| Compound | System | Method | Remark | Harmonic ν(O-H) [cm⁻¹] | Interatomic distance of the O–H bond [Å] | Bader charge on H [e] |
|---|---|---|---|---|---|---|
| H at an interstitial site in low-density amorphous InGaZnO4, ρ = 4.75 g cm⁻³ | q = -1, hydroxyl with O–Ga = 1.92 Å and O–In = 2.21 Å, next O at 1.8 Å from H | r²SCAN | a learned potential made the glass; this method's wavenumbers just missed their lab check | 3201 | 0.992 | 0.62 |